1. Ge(100)-(2×1), with one H on each dimer atom, etch step (*Ge)2(*GeH)GeH + F2(g) → (*Ge)(*GeH)GeHF + *GeF (F2 breaking the Ge-Ge back bond), 1.28 nm² cell: r²SCAN+rVV10 (remark: its k-points omit Γ, so the gap may be too wide) E_HOMO − E_vac of the slab before reaction -4.93 eV, slab conduction band minimum (CBM) including surface states, relative to vacuum, before reaction -3.54 eV, highest occupied energy level of the slab relative to vacuum after the reaction step and removal of any gaseous product -5.30 eV, lowest unoccupied energy level of the slab relative to vacuum after the reaction step and removal of any gaseous product -3.87 eV